DFT results

We ran PBEsol on gold hopping between interstitial positions in zincite (zinc monoxide) (path: the lowest for long-range travel, charge +1) (remark: a rival form or path lies close; not checked against measurements) and found that its lowest principal value of the migration dipole tensor, P_saddle − ⟨P_ground⟩ with the ground state averaged over its orientations (positive when it dilates the lattice) is -1.9 eV, its middle principal value of the elastic dipole difference between the transition state and the orientational average of the ground state, positive for expansion is 0.0 eV and its highest principal value of the activation elastic dipole tensor (saddle point minus orientation-averaged ground state, positive for expansion) is 1.8 eV.

When vacancy-mediated indium diffusion on the yttrium sublattice in cubic yttrium(III) oxide (path: the lowest for long-range travel, charge -3) is calculated with PBEsol (remark: a rival form or path lies close; not checked against measurements), the lowest principal value of the migration dipole tensor, P_saddle − ⟨P_ground⟩ with the ground state averaged over its orientations (positive when it dilates the lattice) is -9.9 eV, the middle principal value of the elastic dipole difference between the transition state and the orientational average of the ground state, positive for expansion is -0.7 eV and the highest principal value of the activation elastic dipole tensor (saddle point minus orientation-averaged ground state, positive for expansion) is 9.9 eV.

We ran RPBE on vacancy-mediated niobium diffusion on the nickel sublattice in nickel (space group Fm3̄m) (path: the lowest for long-range travel) (remark: this method missed its lab check) and found that its lowest principal value of the migration dipole tensor, P_saddle − ⟨P_ground⟩ with the ground state averaged over its orientations (positive when it dilates the lattice) is -2.0 eV, its middle principal value of the elastic dipole difference between the transition state and the orientational average of the ground state, positive for expansion is 1.2 eV and its highest principal value of the activation elastic dipole tensor (saddle point minus orientation-averaged ground state, positive for expansion) is 8.1 eV.

When Si migration by the interstitial mechanism in zinc-blende ZnS (space group F-43m) (path: the lowest for long-range travel, charge 0) is calculated with r2SCAN (remark: a rival form or path lies close; not checked against measurements), the lowest principal value of the migration dipole tensor, P_saddle − ⟨P_ground⟩ with the ground state averaged over its orientations (positive when it dilates the lattice) is -6.9 eV, the middle principal value of the elastic dipole difference between the transition state and the orientational average of the ground state, positive for expansion is -0.2 eV and the highest principal value of the activation elastic dipole tensor (saddle point minus orientation-averaged ground state, positive for expansion) is 3.9 eV.